Calculated properties

1. amorphous InGaZnO4 with 6.9 OH per nm², surface Ga atom (bonded to 5 O; 4.4 Å below the adsorbate-free surface's top heavy atom) beside reacted SiH2I2 (split into SiH2 (on O), I (on Zn) and I (on In)), coverage 0.86 per nm²: r2SCAN on r2SCAN+rVV10 geometries (remark: one small patch, and a learned potential made the glass; the surface is metastable, as it has a lower form; other products may be lower) Bader charge of Ga (ground state) 1.93 e, Bader charge of Ga (with the core hole, counting its charge) 2.31 e
2. interstitial H near the interface of monoclinic HfO2(001) on amorphous SiO2, 1.5 Å into the amorphous SiO2 from interface 1, bonded to 1 O at charge +1, bonded to 1 Si at charge -1: HISS (remark: one site in one model; the H stays a proton, with its electrons on the stack's own atoms; the same calculation in HSE06 missed its lab check) effective correlation energy U (charge 0) -2.43 eV
3. first transition state in the aqueous cleavage of the Si-Si bond of Si(SiH3)2(OH)-SiH3 (a cluster model of silicon) by water, 6 further explicit waters, in pure water, associative path; at this point: Si-O forms and 2 H transfers: ωB97M-V/SMD//B3LYP-D4 Si-Si Wiberg bond order (bond to the leaving group) 0.46, intrinsic atomic orbital charge on the central Si 0.87 e, intrinsic atomic orbital charge on the leaving Si -0.06 e, Si-O Wiberg bond order (forming bond) 0.58
4. amorphous In-Ga-Zn oxide (In:Ga:Zn = 1:1:2), Zn atom (neighbours O at 1.88, 1.92 and 1.97 Å; nearest metal In at 3.00 Å; 2.42 Å from the defect) at an O vacancy (charge +1; the missing O was bonded to 1 In and 2 Zn; nearest metals Zn at 1.9 Å, In at 2.0 Å, Zn at 2.4 Å, Zn at 2.8 Å and In at 3.4 Å): r²SCAN (remark: not checked against measurements; a learned potential made the glass; the isotropic part lacks core polarization; this form is never the stable one in HSE06) isotropic ⁶⁷Zn hyperfine coupling 21.0 MHz, principal ⁶⁷Zn hyperfine value (smallest in size) 17.8 MHz, principal ⁶⁷Zn hyperfine value (middle in size) 19.5 MHz, principal ⁶⁷Zn hyperfine value (largest in size) 25.8 MHz
5. O vacancy in an Mo(110)/monoclinic HfO2(010)/Mo(110) stack with 5.6 more O per nm², interface 1, m-HfO2 side, 9.4 Å from the electrode's surface plane, site bonded to 4 Hf, 9.4×10¹³ /cm²: r²SCAN (remark: one site in one model) charge state at the electrode's Fermi level 0.00 e, number of Bader electrons that the electrode gains from the defect 0.00, shortest distance across the vacancy, Hf-Hf 3.39 Å
6. the bcc V(110) / fcc Rh(111) junction, listed from the bottom up, strained by up to 2.5%, close-packed rows parallel: PBEsol (remark: the same calculation in r2SCAN missed its lab check; an idealized interface) work of adhesion (between the lower V and the upper Rh) 6.07 J/m²
7. non-crystalline In–Ga–Zn oxide with [In]:[Ga]:[Zn] = 3:2:1, O atom (bonded to 3 In; 3.07 Å from the defect) at an O vacancy holding two H (charge 0; as two H on metals; the missing O was bonded to 2 In, 1 Ga and 1 Zn; nearest metals Zn at 1.9 Å, Ga at 2.1 Å, In at 2.5 Å, In at 3.1 Å and In at 3.6 Å): r²SCAN (remark: such values missed their lab check; a learned potential made the glass) quadrupole coupling C_Q of ¹⁷O 4.58 MHz, field-gradient asymmetry η 0.44
8. one absorbed water molecule (undissociated or split into a hydroxyl pair) in an amorphous oxide with cation ratio In:Ga:Zn = 4:1:1, mean over sites next to voids: HSE06 (remark: a learned potential made the glass; not checked against measurements, and a related check on crystals missed) energy as two hydroxyls less that as the whole molecule -0.71 eV
9. *CH3I → *CH3 + *I over Mo(321): optB88-vdW//rev-vdW-DF2 (remark: the same calculation in rev-vdW-DF2 missed its lab check) activation barrier from the adsorbed reactant 0.08 eV, energy of the transition state relative to the gas-phase reactant -1.23 eV
10. amorphous In-Ga-Zn oxide (In:Ga:Zn = 5:1:6), O atom (neighbours Zn at 1.91 Å (which has 3 O), Ga at 2.00 Å (5 O), In at 2.20 Å (7 O), In at 2.55 Å (5 O); 2.71 Å from the defect) at an O vacancy holding one H (charge -1; as H on metal; the missing O was bonded to 3 In; nearest metals In at 1.9 Å, In at 2.2 Å, In at 2.4 Å, In at 2.5 Å and Ga at 3.6 Å): r2SCAN ΔSCF (remark: not checked against measurements; a learned potential made the glass; it may ionize in a larger cell; metals trap two of the electrons, and in HSE06 such forms are almost never as stable as charge +1; includes a lasting rearrangement of the glass; without the cell's charged background, about 0.2 eV higher per unit of positive charge) core-level O 1s binding-energy shift (relative to its element's mean in the defect-free film) 0.07 eV
11. gas-phase dissociation Ta(OEt)5⁻ → Ta(OEt)4⁻ + OEt: ωB97M-V//ωB97X-D3(BJ) (remark: not checked against measurements; a structure keeps a stray imaginary mode; the ion is at best metastable) dissociation energy at 0 K 3.59 eV
12. non-crystalline In–Ga–Zn oxide with [In]:[Ga]:[Zn] = 1:3:2, Ga atom (bonded to 4 O; 3.84 Å from the defect) at interstitial H (charge -1; as a hydroxyl; nearest metals Ga at 2.3 Å, Zn at 2.6 Å, Ga at 2.7 Å, Zn at 2.9 Å and Zn at 3.3 Å): LAK on r2SCAN geometries (remark: such values missed their lab check; a learned potential made the glass; metals trap two of the electrons, and in HSE06 such forms are almost never as stable as charge +1) quadrupole coupling C_Q of ⁷¹Ga 9.8 MHz
13. wurtzite GaN with Y on 8.33% of the cation sites, stress-free, one quasi-random Ga44Y4N48 cell: r²SCAN (remark: not checked against measurements) longitudinal sound speed along c at open circuit 7.55 km/s
14. SiO2-on-Si3N4 structure (model no. 2), Si atom (bonded to 4 N at 1.69 to 1.78 Å; 6.4 Å into the amorphous Si3N4 from the interface) in a stack: PBEsol ΔSCF on HSE06 geometries (remark: atoms' shifts narrowly missed their lab check; one small model of the interface; the frozen core made Si's shifts 12% too large in test molecules) core-level Si 2p binding-energy shift (relative to the mean line inside the amorphous Si3N4) 0.27 eV, initial-state part of the Si 2p shift (relative to the mean line inside the amorphous Si3N4) 0.28 eV, final-state (screening) part of the Si 2p shift (relative to the mean line inside the amorphous Si3N4) -0.01 eV
15. H3O⁺-mediated hydrolytic cleavage of the Si–Si bond in the silicon model cluster Si(OH)3-SiH3 in aqueous acid, associative attack at 1 molar etchant, with 3 more water molecules included explicitly: PBE0-D3(BJ)/SMD//B3LYP-D4 (remark: this method missed its lab check; probably too high, as the hydronium must stay beside the bond) Gibbs energy barrier at 25 °C (largest rise from the reactants or any minimum reached first) 138.2 kJ/mol, log10 of the Eyring rate per bond in s⁻¹ (25 °C, 1 mol/L of etchant) -11.4
16. zinc-blende BP (F-43m), Ge on B's site, charge +1, no free-carrier scattering, 1e20 defects/cm³, 300 K, relaxation-time approximation: HSE06 (partly with r2SCAN force constants) + T-matrix and Boltzmann transport (remark: the same calculation in r2SCAN missed its lab check on dopants that give free carriers; from a small supercell, whose images affect the defect strongly) phonon frequency (below which 50% of the heat is carried) 3.4 THz, phonon mean free path (below which 50% of the heat is carried) 390 nm
17. a regular Ga-O bond near the interface of amorphous Al2O3 on amorphous In3GaZn2O8, 0.4 Å into the amorphous Al2O3 from interface 1, total charge 0, reaction: Ga-O + HF → Ga-F + H-O: r²SCAN (remark: one path at one site in one model; the end is hardly a minimum; not checked against measurements) reverse barrier 0.03 eV, reaction energy (final less initial state) 0.20 eV
18. amorphous In-Ga-Zn oxide (In:Ga:Zn = 10:1:1), In atom (bonded to 5 O; 3.69 Å from the defect) at an O vacancy (charge +2; the missing O was bonded to 3 In; nearest metals In at 1.9 Å, In at 2.2 Å, In at 2.6 Å, In at 3.5 Å and In at 3.7 Å): r²SCAN (remark: not checked against measurements; a learned potential made the glass; the structure isn't a minimum in HSE06; includes a lasting rearrangement of the glass; without the cell's charged background, about 0.2 eV higher per unit of positive charge; with the core hole its sign may differ) initial-state In 1s binding-energy shift (relative to its element's mean in the defect-free film) 0.18 eV, initial-state In 1s binding-energy shift (relative to the same atom without the defect) 0.00 eV
19. Al(C2H5)Br2_ads → Al(C2H5)Br_ads + Br_ads on aluminum-terminated Al3Ta(110): harmonic transition-state theory on RPBE//rev-vdW-DF2 (remark: no saddle was found on the path) log10 of the forward rate constant in s⁻¹ (200 °C) 10.3, log10 of the forward rate constant in s⁻¹ (300 °C) 11.0, log10 of the forward rate constant in s⁻¹ (400 °C) 11.4, log10 of the reaction probability per collision from the gas (300 °C) 0.0
20. aqueous [Ni(OH)3(H2O)3], octahedral, doublet: ωB97M-V/SMD//B3LYP-D4 with no outer waters intrinsic atomic orbital charge on Ni 1.55 e, mean intrinsic atomic orbital charge per water ligand 0.10 e, mean intrinsic atomic orbital charge per hydroxide ligand -0.61 e, intrinsic atomic orbital charge on the most positive H 0.437 e, spin population on Ni 1.02
21. reaction H2O + Ge(GeH3)3(SiH2OH) → SiH2(OH)2 + GeH(GeH3)3 in aqueous solution, undissociated solutes at 1 mol L⁻¹ in pure water, no explicit solvent molecules: LC-ωPBE-D3(BJ)/SMD//B3LYP-D4 (remark: checked against only a few measurements) Gibbs energy of reaction at 25 °C -77.0 kJ/mol
22. bare TiN(100) surface, reaction [C4H3S]* + Ru(tmm)(CO)3 → [C4H3S]Ru(tmm)(CO)2* + CO (Ru(tmm)(CO)3 = tricarbonyl(trimethylenemethane)ruthenium) at a full inhibitor layer of thiophene (bound by thiophene → C4H3S* + ½ H2; 3.9 per nm²), less one molecule per cell,, 10 Pa gas pressure, 1.78 nm² cell: transition-state theory on r2SCAN+rVV10 (remark: not checked against measurements; an unconfirmed saddle; other bonds change too; with estimated vibrations) log10 of the reverse rate constant in s⁻¹ (250 °C) 4.5
23. clean GaN(11-20), reaction N2H4(g) → N2H3* + H* (dissociative adsorption; N2H3 goes to the Ga atom and H to the N atom) at two bonded surface atoms (bare Ga and bare N), 1.14 nm² cell: r2SCAN+rVV10 change in the cell's outward dipole (at the transition state, from the surface before the step) 0.07 e Å, change in the cell's outward dipole (with the products adsorbed, from the surface before the step) 0.28 e Å
24. β-Si3N4(10-10) with 4.5 NH2 and 4.5 NH per nm², etch step (*N)3Si(NH2) + H2O(g) → (*N)3Si(OH) + NH3(g) (H2O replacing NH2), 1.32 nm² cell: transition-state theory on r2SCAN+rVV10 (remark: this method missed its lab check on barriers) log10 of the rate of crossing the barrier in s⁻¹ (from the gas at 1 Torr, per free site, 25 °C) -10.3, log10 of the rate of crossing the barrier in s⁻¹ (from the gas at 1 Torr, per free site, 250 °C) -5.1, log10 of the rate of crossing the barrier in s⁻¹ (from the gas at 1 Torr, per free site, 600 °C) -2.3, log10 of the rate constant of crossing the barrier in s⁻¹ (from the adsorbed state, 25 °C) -9.1, log10 of the rate constant of crossing the barrier in s⁻¹ (from the adsorbed state, 250 °C) -0.2, log10 of the rate constant of crossing the barrier in s⁻¹ (from the adsorbed state, 600 °C) 4.5